Calculated properties

Formula & Symmetry & Functional & DOS near E$_F$ (about ±0.2 eV) [states/eV per atom] & Average electron speed at the Fermi level [10⁵ m/s] \\
\hline
intermetallic Ag$_2$CuAl & Pmmm & TM & 0.278 & 10.86 \\